gas-phase dissociation Co(CO)2(NO)(PMe3) → Co(CO)2(PMe3) + NO / B2GP-PLYP-D3(BJ)//ωB97X-D3(BJ) (remark: not checked against measurements; spin-contaminated) / dissociation energy at 0 K 2.18 eV